First-principles data

With r2SCAN+rVV10, we obtain for a-Ge₁₇Sb₃₉Te₄₄ (remark: a learned potential made the glass) an isochoric specific heat capacity from harmonic phonons at 500 K of 0.213 J/g·K and an isochoric specific heat capacity from harmonic phonons at 600 K of 0.214 J/g·K.

Calculations on amorphous C58B42 at 1.859 g/cm³ with r2SCAN+rVV10 (remark: a learned potential made the glass) yield an isochoric specific heat capacity from harmonic phonons at 500 K of 1.49 J/g·K and an isochoric specific heat capacity from harmonic phonons at 600 K of 1.65 J/g·K.

Calculations on a-Ga₀.₄₆In₀.₃₅Sn₀.₁₉O₁.₅₉₅ with r2SCAN+rVV10 (remark: a learned potential made the glass) yield an isochoric specific heat capacity from harmonic phonons at 500 K of 0.481 J/g·K and an isochoric specific heat capacity from harmonic phonons at 600 K of 0.497 J/g·K.

With r2SCAN+rVV10, we obtain for amorphous Zn58Sn42 oxide (remark: a learned potential made the glass) an isochoric specific heat capacity from harmonic phonons at 500 K of 0.495 J/g·K and an isochoric specific heat capacity from harmonic phonons at 600 K of 0.509 J/g·K.

With r2SCAN+rVV10, we obtain for amorphous Al69Y31 oxide (remark: a learned potential made the glass) an isochoric specific heat capacity from harmonic phonons at 100 K of 0.213 J/g·K, an isochoric specific heat capacity from harmonic phonons at 150 K of 0.345 J/g·K, an isochoric specific heat capacity from harmonic phonons at 200 K of 0.457 J/g·K, an isochoric specific heat capacity from harmonic phonons at 250 K of 0.545 J/g·K, an isochoric specific heat capacity from harmonic phonons at 300 K of 0.614 J/g·K and an isochoric specific heat capacity from harmonic phonons at 400 K of 0.707 J/g·K.

With DFT-r2SCAN, we obtain for Co₇₄Ge₁₃Sc₁₃ metallic glass (remark: a learned potential made the glass) an isochoric specific heat capacity from harmonic phonons at 100 K of 0.245 J/g·K, an isochoric specific heat capacity from harmonic phonons at 150 K of 0.323 J/g·K, an isochoric specific heat capacity from harmonic phonons at 200 K of 0.361 J/g·K, an isochoric specific heat capacity from harmonic phonons at 250 K of 0.382 J/g·K, an isochoric specific heat capacity from harmonic phonons at 300 K of 0.393 J/g·K and an isochoric specific heat capacity from harmonic phonons at 400 K of 0.406 J/g·K.

Calculations on amorphous Fe87Zr13 with DFT-r2SCAN (remark: a learned potential made the glass) yield an isochoric specific heat capacity from harmonic phonons at 100 K of 0.237 J/g·K, an isochoric specific heat capacity from harmonic phonons at 150 K of 0.314 J/g·K, an isochoric specific heat capacity from harmonic phonons at 200 K of 0.351 J/g·K, an isochoric specific heat capacity from harmonic phonons at 250 K of 0.371 J/g·K, an isochoric specific heat capacity from harmonic phonons at 300 K of 0.383 J/g·K and an isochoric specific heat capacity from harmonic phonons at 400 K of 0.396 J/g·K.

Calculations on amorphous Si78Al22 oxynitride with 76% N with r2SCAN+rVV10 (remark: a learned potential made the glass) yield an isochoric specific heat capacity from harmonic phonons at 500 K of 0.966 J/g·K and an isochoric specific heat capacity from harmonic phonons at 600 K of 1.03 J/g·K.

With DFT-r2SCAN, we obtain for Mo₆₇Si₃₃ metallic glass (remark: a learned potential made the glass; some cells are partly ordered) an isochoric specific heat capacity from harmonic phonons at 100 K of 0.171 J/g·K, an isochoric specific heat capacity from harmonic phonons at 150 K of 0.234 J/g·K, an isochoric specific heat capacity from harmonic phonons at 200 K of 0.270 J/g·K, an isochoric specific heat capacity from harmonic phonons at 250 K of 0.291 J/g·K, an isochoric specific heat capacity from harmonic phonons at 300 K of 0.304 J/g·K and an isochoric specific heat capacity from harmonic phonons at 400 K of 0.318 J/g·K.

With r2SCAN+rVV10, we obtain for a-Ge₂₆Se₅₀Te₂₄ (remark: a learned potential made the glass) an isochoric specific heat capacity from harmonic phonons at 100 K of 0.198 J/g·K, an isochoric specific heat capacity from harmonic phonons at 150 K of 0.234 J/g·K, an isochoric specific heat capacity from harmonic phonons at 200 K of 0.251 J/g·K, an isochoric specific heat capacity from harmonic phonons at 250 K of 0.261 J/g·K, an isochoric specific heat capacity from harmonic phonons at 300 K of 0.266 J/g·K and an isochoric specific heat capacity from harmonic phonons at 400 K of 0.272 J/g·K.

With r2SCAN+rVV10, we obtain for a-Hf₀.₆₆Si₀.₂₁Al₀.₁₃OxNy (N/(N+O) = 0.1) (remark: a learned potential made the glass) an isochoric specific heat capacity from harmonic phonons at 500 K of 0.390 J/g·K and an isochoric specific heat capacity from harmonic phonons at 600 K of 0.407 J/g·K.

With r2SCAN+rVV10, we obtain for a-Bi₀.₆₄Ba₀.₃₆O₁.₃₂ (remark: a learned potential made the glass) an isochoric specific heat capacity from harmonic phonons at 100 K of 0.148 J/g·K, an isochoric specific heat capacity from harmonic phonons at 150 K of 0.187 J/g·K, an isochoric specific heat capacity from harmonic phonons at 200 K of 0.214 J/g·K, an isochoric specific heat capacity from harmonic phonons at 250 K of 0.233 J/g·K, an isochoric specific heat capacity from harmonic phonons at 300 K of 0.245 J/g·K and an isochoric specific heat capacity from harmonic phonons at 400 K of 0.259 J/g·K.

Calculations on amorphous In93Si7 oxide with r2SCAN+rVV10 (remark: a learned potential made the glass) yield an isochoric specific heat capacity from harmonic phonons at 100 K of 0.169 J/g·K, an isochoric specific heat capacity from harmonic phonons at 150 K of 0.243 J/g·K, an isochoric specific heat capacity from harmonic phonons at 200 K of 0.300 J/g·K, an isochoric specific heat capacity from harmonic phonons at 250 K of 0.341 J/g·K, an isochoric specific heat capacity from harmonic phonons at 300 K of 0.371 J/g·K and an isochoric specific heat capacity from harmonic phonons at 400 K of 0.408 J/g·K.

Calculations on amorphous Zr51Si49 oxynitride with 33% N with r2SCAN+rVV10 (remark: a learned potential made the glass) yield an isochoric specific heat capacity from harmonic phonons at 100 K of 0.185 J/g·K, an isochoric specific heat capacity from harmonic phonons at 150 K of 0.296 J/g·K, an isochoric specific heat capacity from harmonic phonons at 200 K of 0.388 J/g·K, an isochoric specific heat capacity from harmonic phonons at 250 K of 0.462 J/g·K, an isochoric specific heat capacity from harmonic phonons at 300 K of 0.520 J/g·K and an isochoric specific heat capacity from harmonic phonons at 400 K of 0.602 J/g·K.

Calculations on amorphous Sb33As17Se50 with r2SCAN+rVV10 (remark: a learned potential made the glass) yield an isochoric specific heat capacity from harmonic phonons at 100 K of 0.203 J/g·K, an isochoric specific heat capacity from harmonic phonons at 150 K of 0.235 J/g·K, an isochoric specific heat capacity from harmonic phonons at 200 K of 0.249 J/g·K, an isochoric specific heat capacity from harmonic phonons at 250 K of 0.256 J/g·K, an isochoric specific heat capacity from harmonic phonons at 300 K of 0.260 J/g·K and an isochoric specific heat capacity from harmonic phonons at 400 K of 0.264 J/g·K.

With r2SCAN+rVV10, we obtain for a-Si₀.₅₆B₀.₄₄OxNy (N/(N+O) = 0.22) (remark: a learned potential made the glass) an isochoric specific heat capacity from harmonic phonons at 500 K of 1.06 J/g·K and an isochoric specific heat capacity from harmonic phonons at 600 K of 1.14 J/g·K.

Calculations on a-Ti₀.₅₁Ba₀.₄₉O₁.₅₁ with r2SCAN+rVV10 (remark: a learned potential made the glass) yield an isochoric specific heat capacity from harmonic phonons at 100 K of 0.212 J/g·K, an isochoric specific heat capacity from harmonic phonons at 150 K of 0.291 J/g·K, an isochoric specific heat capacity from harmonic phonons at 200 K of 0.350 J/g·K, an isochoric specific heat capacity from harmonic phonons at 250 K of 0.393 J/g·K, an isochoric specific heat capacity from harmonic phonons at 300 K of 0.424 J/g·K and an isochoric specific heat capacity from harmonic phonons at 400 K of 0.465 J/g·K.

Calculations on a-Si₀.₄₅C₀.₂₂H₀.₂₂N₀.₁₁ (2.372 g/cm3) with r2SCAN+rVV10 (remark: a learned potential made the glass) yield an isochoric specific heat capacity from harmonic phonons at 100 K of 0.210 J/g·K, an isochoric specific heat capacity from harmonic phonons at 150 K of 0.385 J/g·K, an isochoric specific heat capacity from harmonic phonons at 200 K of 0.547 J/g·K, an isochoric specific heat capacity from harmonic phonons at 250 K of 0.688 J/g·K, an isochoric specific heat capacity from harmonic phonons at 300 K of 0.805 J/g·K and an isochoric specific heat capacity from harmonic phonons at 400 K of 0.977 J/g·K.

With r2SCAN+rVV10, we obtain for a-(SiO₂)₀.₈₂₉(B₂O₃)₀.₁₁₅(Na₂O)₀.₀₄₃(Al₂O₃)₀.₀₁₃ (remark: a learned potential made the glass) an isochoric specific heat capacity from harmonic phonons at 500 K of 1.01 J/g·K and an isochoric specific heat capacity from harmonic phonons at 600 K of 1.08 J/g·K.

Calculations on a-Ta₀.₅₄Mg₀.₃₇Hf₀.₀₉O₁.₉ with r2SCAN+rVV10 (remark: a learned potential made the glass) yield an isochoric specific heat capacity from harmonic phonons at 100 K of 0.142 J/g·K, an isochoric specific heat capacity from harmonic phonons at 150 K of 0.215 J/g·K, an isochoric specific heat capacity from harmonic phonons at 200 K of 0.273 J/g·K, an isochoric specific heat capacity from harmonic phonons at 250 K of 0.317 J/g·K, an isochoric specific heat capacity from harmonic phonons at 300 K of 0.349 J/g·K and an isochoric specific heat capacity from harmonic phonons at 400 K of 0.392 J/g·K.

Calculations on a-Ge₇Se₆₂Te₃₁ with r2SCAN+rVV10 (remark: a learned potential made the glass) yield an isochoric specific heat capacity from harmonic phonons at 100 K of 0.202 J/g·K, an isochoric specific heat capacity from harmonic phonons at 150 K of 0.232 J/g·K, an isochoric specific heat capacity from harmonic phonons at 200 K of 0.245 J/g·K, an isochoric specific heat capacity from harmonic phonons at 250 K of 0.252 J/g·K, an isochoric specific heat capacity from harmonic phonons at 300 K of 0.256 J/g·K and an isochoric specific heat capacity from harmonic phonons at 400 K of 0.261 J/g·K.

Calculations on a-Si₀.₄₈Al₀.₃₂Y₀.₂O₁.₇₄ with r2SCAN+rVV10 (remark: a learned potential made the glass) yield an isochoric specific heat capacity from harmonic phonons at 500 K of 0.825 J/g·K and an isochoric specific heat capacity from harmonic phonons at 600 K of 0.871 J/g·K.

Calculations on a-B₅₄N₄₆ (2.716 g/cm3) with r2SCAN+rVV10 (remark: a learned potential made the glass) yield an isochoric specific heat capacity from harmonic phonons at 500 K of 1.36 J/g·K and an isochoric specific heat capacity from harmonic phonons at 600 K of 1.52 J/g·K.

Calculations on amorphous Zr47Al31Hf11Y11 oxide with r2SCAN+rVV10 (remark: a learned potential made the glass) yield an isochoric specific heat capacity from harmonic phonons at 500 K of 0.560 J/g·K and an isochoric specific heat capacity from harmonic phonons at 600 K of 0.582 J/g·K.